Computed values

r2SCAN+rVV10 gives a single Nb adatom at a close-packed step on Nb(110) (remark: this method missed its lab check on metal adatoms; the slab's magnetism may be an artefact) an adsorption energy at the step foot, relative to the free atom (negative = bound) of -6.352 eV.
RPBE on r2SCAN+rVV10 geometries predicts that a shorted capacitor of wurtzite Al0.67Sc0.33N (0001) between Pt(111) electrodes (8 cation planes thick, ordered alloy with zigzag chains of the rarer cation, fcc Pt strained to fit the film, single domain, with 1/3 F added for each outermost cation at its top interface) (remark: not checked against measurements; an interface reacted; such voltages were far off in lab checks, mostly with the wrong sign) has a top-minus-bottom electron barrier asymmetry at D = 0, expressed as a voltage of -0.44 V.
HISS predicts that a Si vacancy near the interface of Al2O3 on 4H-SiC(0001) (5.9 Å into the 4H-SiC from interface 1, the Si face, (0001), of 4H-SiC against Al2O3, at a site bonded to 4 C, Fermi level at the VBM of 4H-SiC, against Si) (remark: one site in one model; the defect moves or rebonds away from this site; not checked against measurements) has a formation energy of the defect with charge q = +2 of 4.09 eV, a formation energy of the defect with charge q = +1 of 5.65 eV and a formation energy of the defect with charge q = 0 of 8.06 eV.
LAK on r2SCAN geometries predicts that an O atom (bonded to 1 Ga and 2 Zn; 3.29 Å from the defect) at an O vacancy holding one H (charge +1; as H on metal; the missing O was bonded to 4 Zn; nearest metals Zn at 2.0 Å, Zn at 2.0 Å, Zn at 2.9 Å, Zn at 2.9 Å and Zn at 3.3 Å) in amorphous mixed oxide of indium, gallium and zinc in the atomic proportions 1:3:6 (remark: such values missed their lab check; a learned potential made the glass) has a ¹⁷O quadrupolar coupling constant C_Q of 3.02 MHz.
ωB97M-V/SMD//B3LYP-D4 predicts that the reaction of Si(OH)₃–N(CH₃)SiH₃ (model compound for SiCN) with HF and the H₃O⁺ ion that cleaves the Si–N linkage in water (3 further explicit waters, etchant at 1 mol/L, its parts already together, associative path) (remark: this method missed its lab check; ωB97M-V's Si-N barriers are far below those from measured etch rates) has an electronic part (gas phase) of the Gibbs activation barrier at 25 °C of 57.6 kJ/mol, a continuum solvation correction ΔΔG_solv to the free-energy barrier at 25 °C of -27.7 kJ/mol, a ΔZPE‡ at 25 °C of -6.4 kJ/mol, a ΔH_therm contribution to ΔG‡(25 °C) of 0.1 kJ/mol and a −TΔS‡ at 25 °C of -0.9 kJ/mol.
harmonic transition-state theory on rev-vdW-DF2 predicts that *AlH₂(CH₃) → *AlH(CH₃) + *H on the Al/Ru-terminated RuAl(110) facet (remark: this method missed its lab check on barriers) has a log10 of the reactive sticking coefficient at 300 °C of 0.0.
r2SCAN meta-GGA predicts that the B(Mg)–B(Mg) pair in MgO (charge -1, C2v symmetry, local vibrational mode: the 4th highest of 5, shared by the defect's B and B) (remark: its lab check passed, but had no case like this) has a harmonic frequency of 829 1/cm and a harmonic vibrational wavenumber after ¹¹B → ¹⁰B substitution at both B sites of the defect of 855 1/cm.
HSE06 on r2SCAN geometries predicts that a Ga atom (bonded to 4 O; 3.95 Å from the defect) at interstitial H (charge -1; as H on metal; nearest metals In at 1.8 Å, In at 1.9 Å, Ga at 2.8 Å, In at 3.1 Å and In at 3.4 Å) in amorphous indium-gallium oxide (3:1 In:Ga) (remark: such values missed their lab check; a learned potential made the glass; usually not the lowest form at this charge) has a gallium-71 quadrupolar coupling C_Q of 23.0 MHz.